Crystal & Space group & Functional & Remark & Highest Γ-point phonon frequency [1/cm] \\
\hline
antifluorite dimagnesium carbide & - & GGA-PBEsol & without LO-TO splitting & 407 \\
Sc3AlN4 & C2/m, no. 12 & GGA-PBEsol & without LO-TO splitting & 666 \\